Simulation summary

Within LDA, monoclinic hafnia (remark: doubtful: it includes the strain energy of another functional's geometry) is found to have an E − E(Pca21) of -16.87 meV atom⁻¹.